hybrid DFT (HSE06) run on O vacancy with added S near the interface of orthorhombic Hf₀.₅Zr₀.₅O₂(100) on amorphous SiO₂, 0.3 Å from interface 1, on the orthorhombic Hf₀.₅Zr₀.₅O₂ side (remark: one site in one model; the passivant doesn't stay bonded at the defect; its depth differs with its charge; this method missed its lab check) finished: isotropic S-33 hyperfine coupling of the atom with the most spin (charge state +5) = 40.8 MHz